compound; space group; theory; density of states within about 0.2 eV of the Fermi level [states/eV per atom]
AgLaSi; I4₁md, no. 109; r²SCAN+SOC; 0.650
CuSn₃Sr; I4mm, no. 107; vdW-DF-C09; 0.306